1. Cp adsorbed on Mo(110) precovered with 11.4 O per nm², A = 1.75 nm²: r²SCAN+rVV10//rev-vdW-DF2 (remark: the same calculation in rev-vdW-DF2 missed its lab check on clean surfaces; the layer has a lower arrangement that the search missed; the clean surface's cell may differ in width) shift in adsorption energy vs. the clean surface (positive if weaker) 0.89 eV
2. H$_{2}$ adsorbed on Ru(10$\bar{1}$5) already carrying 8.9 O adatoms per square nanometre, A = 1.35 nm²: optB88-vdW//rev-vdW-DF2 (remark: the same calculation in rev-vdW-DF2 missed its lab check on clean surfaces; it may split as it lands; the search may have missed a lower arrangement of the layer) shift in adsorption energy vs. the clean surface (positive if weaker) 0.37 eV
3. Al(CH3)2Cl adsorbed on Al-terminated θ-CuAl2(001) precovered with 8.2 Cl per nm², 1.46 nm² cell: rev-vdW-DF2 (remark: this method missed its lab check on clean surfaces; the surface itself rearranges; it binds differently on the clean surface) shift in adsorption energy vs. the clean surface (positive if weaker) 0.91 eV
4. Ir(MeCp)(chd) adsorbed on Ir(111) precovered with 1.2 (MeCp) per nm², 1.61 nm² cell, chd: 1,3-cyclohexadiene: optB88-vdW//rev-vdW-DF2 (remark: the same calculation in rev-vdW-DF2 missed its lab check on clean surfaces; it binds differently on the clean surface) shift in adsorption energy vs. the clean surface (positive if weaker) 0.13 eV
5. atomic O coadsorbed with acetylacetonate on Rh(111) (acac preadsorbed at 1.9 per nm²), 1.57 nm² cell, acac: acetylacetonate: RPBE//rev-vdW-DF2 (remark: the same calculation in rev-vdW-DF2 missed its lab check on clean surfaces; the clean surface's cell may differ in width) shift in adsorption energy vs. the clean surface (positive if weaker) 0.13 eV
6. Si3H8 adsorbed on Ru/Si-terminated CsCl-type RuSi(110) precovered with 1.2 dmbd per nm², 1.7 nm² cell, dmbd: 2,3-dimethylbutadiene: rev-vdW-DF2 (remark: this method missed its lab check on clean surfaces; an adsorbate has partly split; it may split as it lands; the clean surface's cell may differ in width) shift in adsorption energy vs. the clean surface (positive if weaker) 0.17 eV
7. Al(CH$_{3}$)$_{3}$ adsorbed on the Cp-precovered, Al/Ni-terminated NiAl(110) surface (1.8 Cp/nm²), A = 1.64 nm²: optB88-vdW//rev-vdW-DF2 (remark: the same calculation in rev-vdW-DF2 missed its lab check on clean surfaces; the clean surface's cell may differ in width) shift in adsorption energy vs. the clean surface (positive if weaker) -0.19 eV
8. SiH3 adsorbed on Si-terminated NiSi2(111) precovered with 3.3 acac per nm², 1.54 nm² cell, acac: acetylacetonate: RPBE//rev-vdW-DF2 (remark: the same calculation in rev-vdW-DF2 missed its lab check on clean surfaces; the clean surface's cell may differ in width) shift in adsorption energy vs. the clean surface (positive if weaker) 0.46 eV
9. Al(CH$_{3}$)$_{3}$F on the Al-terminated (100) surface of RuAl precovered with 16.7 F/nm², A = 1.07 nm²: r²SCAN+rVV10//rev-vdW-DF2 (remark: the same calculation in rev-vdW-DF2 missed its lab check on clean surfaces; the surface itself rearranges; an adsorbed state may be short-lived; the search may have missed a lower arrangement of the layer; it binds differently on the clean surface) shift in adsorption energy vs. the clean surface (positive if weaker) 2.68 eV
10. SiH2Cl2 adsorbed on Ni-terminated δ-Ni2Si(100) (axes b < a < c) precovered with 2.9 CH2CHCH2 per nm², A = 1.05 nm²: optB88-vdW//rev-vdW-DF2 (remark: the same calculation in rev-vdW-DF2 missed its lab check on clean surfaces; the layer rearranges into a higher form than its reference, and a lower one may exist; it may split as it lands) shift in adsorption energy vs. the clean surface (positive if weaker) 0.52 eV
11. SiHCl2 adsorbed on Si-terminated tetragonal MoSi2(112) precovered with 4.0 N(CH3)2 per nm², 1.24 nm² cell: r²SCAN+rVV10//rev-vdW-DF2 (remark: the same calculation in rev-vdW-DF2 missed its lab check on clean surfaces; an adsorbed state may be short-lived) shift in adsorption energy vs. the clean surface (positive if weaker) 0.74 eV
12. Br-precovered (8.8 atoms/nm²), Si-terminated C54-TiSi$_{2}$(111) with adsorbed SiH$_{2}$Cl$_{2}$, A = 1.36 nm²: RPBE//rev-vdW-DF2 (remark: the same calculation in rev-vdW-DF2 missed its lab check on clean surfaces; the surface itself rearranges; the layer rearranges into a lower form than its reference; an adsorbed state may be short-lived; the search may have missed a lower arrangement of the layer; may include a further rebuilding of the surface; the layer is metastable; it binds differently on the clean surface) shift in adsorption energy vs. the clean surface (positive if weaker) -0.21 eV